First-principles data

compound  case  theory  remark  min. Ti-Ti bond distance [Å]  max. Ti-Ti bond distance [Å]  substrate–adsorbate bond distance d(Ti–O) [Å]  substrate–adsorbate bond distance d(Ti–F) [Å]  substrate–adsorbate bond distance d(Ti–C) [Å]
clean Ti(0001) surface  surface Ti atom (bonded to 9 Ti, and to O, F and C of the adsorbate; level with the adsorbate-free surface's top heavy atom) beside reacted hexafluoroacetylacetone (enol) (split into C5HF4O2 (on Ti), 2 × F (on Ti) and H (on Ti)), 0.84 nm⁻² coverage  r²SCAN+rVV10  other products may be lower  2.78  3.04  2.05  2.16  2.60